According to LAK on r²SCAN geometries, an O atom (bonded to 1 In, 1 Ga and 2 Zn; 2.76 Å from the defect) at interstitial H (charge -1; as H on metal; nearest metals Zn at 1.8 Å, Ga at 1.8 Å, In at 2.1 Å, In at 2.7 Å and Zn at 3.1 Å) in a-InGaZnO4 (remark: such values missed their lab check; a learned potential made the glass; usually not the lowest form at this charge) has a NQCC C_Q for ¹⁷O of -3.12 MHz.